Calculated properties

formula, case, theory, isotropic ¹⁷O hyperfine coupling a [MHz], axial ¹⁷O hyperfine coupling b (A∥ = a + 2b) [MHz], quadrupole coupling eQVzz/h of ¹⁷O [MHz], net spin on the atom (in its Voronoi cell) [electrons]
α-Al₂O₃, "Mg–La defect pair (Mg_Al–La_Al), charge 0, spin 1/2, about C1 symmetry, nucleus: O with 4 Al at 1.86 to 1.99 Å, 2.74 Å from the atom with the most spin", PBEsol on HSE06 geometries, -2.75, -4.63, 2.11, 0.027